Computed values

When Ag3RhCo6 intermetallic in P3m1, trigonal is calculated with MACE-MPA-0 (machine-learned potential) (remark: without LO-TO splitting), the highest zone-center phonon is 235 cm⁻¹.
When Sr5Cd intermetallic in P4/mmm, tetragonal is calculated with SevenNet-0 (machine-learned potential) (remark: without LO-TO splitting), the highest zone-center phonon is 92 cm⁻¹.
We ran PET-OMat-S (machine-learned potential) on LuZn2Ga intermetallic in Cmcm, orthorhombic (remark: without LO-TO splitting) and found that its highest zone-center phonon is 216 cm⁻¹.
When Ag2TiCl6 in R-3 is calculated with rev-vdW-DF2 (remark: without LO-TO splitting), the highest zone-center phonon is 313 cm⁻¹.
We ran PET-OMAD-S (machine-learned potential) on BaPd2AsSb in I4/mmm (remark: without LO-TO splitting) and found that its highest zone-center phonon is 201 cm⁻¹.
When SbGaCl6 in C2 is calculated with PET-MAD-S 1.6+D3(BJ) (machine-learned potential) (remark: without LO-TO splitting), the highest zone-center phonon is 276 cm⁻¹.
When PbSi4O9 in P-6c2, hexagonal is calculated with SevenNet-l3i5 (machine-learned potential) (remark: without LO-TO splitting), the highest zone-center phonon is 1123 cm⁻¹.
When AuAs3O6 in P2/m is calculated with DFT-PBEsol (remark: without LO-TO splitting), the highest zone-center phonon is 630 cm⁻¹.
When Li2MgSnS4 in I-4 is calculated with MACE-MPA-0 (machine-learned potential) (remark: without LO-TO splitting), the highest zone-center phonon is 343 cm⁻¹.
When NbCu2Al intermetallic in Fm-3m, cubic is calculated with SOGGA (remark: without LO-TO splitting), the highest zone-center phonon is 280 cm⁻¹.
When Al2Ga2S5Se in C2, monoclinic is calculated with PET-OMat-S+D3(BJ) (machine-learned potential) (remark: without LO-TO splitting), the highest zone-center phonon is 400 cm⁻¹.
When HfRuGe (hafnium ruthenium germanide) in P-6m2, hexagonal is calculated with DFT-PBEsol (remark: without LO-TO splitting), the highest zone-center phonon is 257 cm⁻¹.
We ran MACE-MPA-0+D3(BJ) (machine-learned potential) on C11H12FIN4O3 in P1, triclinic (pressurized to 2 GPa) (remark: without LO-TO splitting) and found that its highest zone-center phonon is 3612 cm⁻¹.
We ran DFT-r2SCAN on Li2V2Se3S in P3m1, trigonal (remark: without LO-TO splitting) and found that its highest zone-center phonon is 424 cm⁻¹.
When Ir2Si (iridium silicide) in Fm-3m, cubic is calculated with vdW-DF-cx (remark: without LO-TO splitting), the highest zone-center phonon is 396 cm⁻¹.
We ran MACE-MPA-0+D3(BJ) (machine-learned potential) on CaMgPH in R-3m, rhombohedral (remark: without LO-TO splitting) and found that its highest zone-center phonon is 1136 cm⁻¹.
We ran MACE-MPA-0 (machine-learned potential) on LuTaN2O in P2_1/c, monoclinic (remark: without LO-TO splitting) and found that its highest zone-center phonon is 890 cm⁻¹.
When Y2Ti2Rh3 intermetallic in R-3m, rhombohedral is calculated with MACE-MPA-0 (machine-learned potential) (remark: without LO-TO splitting), the highest zone-center phonon is 233 cm⁻¹.
We ran MACE-MPA-0 (machine-learned potential) on NbCu2 intermetallic in P6/mmm, hexagonal (remark: without LO-TO splitting) and found that its highest zone-center phonon is 226 cm⁻¹.
When TiNb2Sn intermetallic in P4_2/mmc, tetragonal is calculated with HISS (remark: without LO-TO splitting), the highest zone-center phonon is 313 cm⁻¹.
When MgPb2SnS4 in C2/m is calculated with DFT-r2SCAN (remark: without LO-TO splitting), the highest zone-center phonon is 252 cm⁻¹.
When ordered Hg0.5Zn0.5Te in P6_3mc, hexagonal is calculated with Stillinger-Weber (force field) (remark: without LO-TO splitting), the highest zone-center phonon is 266 cm⁻¹.
We ran DFT-PBEsol on BaRhIrSn2 in I-4m2 (remark: without LO-TO splitting) and found that its highest zone-center phonon is 217 cm⁻¹.
When Co4Ni3 in I4/mmm is calculated with EAM (force field) (remark: without LO-TO splitting), the highest zone-center phonon is 309 cm⁻¹.
We ran DFT-HSE06 on AgSn4 in Ccce (remark: without LO-TO splitting) and found that its highest zone-center phonon is 145 cm⁻¹.
When Mo3Fe intermetallic in Pm-3n, cubic is calculated with HISS (remark: without LO-TO splitting), the highest zone-center phonon is 284 cm⁻¹.
When CsLaO2 (cesium lanthanum oxide) in R-3m, rhombohedral is calculated with DFT-PBEsol (remark: without LO-TO splitting), the highest zone-center phonon is 409 cm⁻¹.
We ran MACE-MPA-0 (machine-learned potential) on CoPdTi2 intermetallic in Pm, monoclinic (remark: doubtful; without LO-TO splitting) and found that its highest zone-center phonon is 212 cm⁻¹.
When In7PAs4Sb2 in R3m, rhombohedral is calculated with DFT-PBEsol (remark: without LO-TO splitting), the highest zone-center phonon is 298 cm⁻¹.
We ran DFT-PBEsol on HfRhIn5 intermetallic in P4/mmm, tetragonal (remark: without LO-TO splitting) and found that its highest zone-center phonon is 200 cm⁻¹.
We ran DFT-PBEsol on ordered Hg0.75Zn0.25Te in Amm2, orthorhombic (remark: without LO-TO splitting) and found that its highest zone-center phonon is 159 cm⁻¹.
When TiSnS4 (titanium tin sulfide) in I-4, tetragonal is calculated with DFT-PBEsol (remark: without LO-TO splitting), the highest zone-center phonon is 421 cm⁻¹.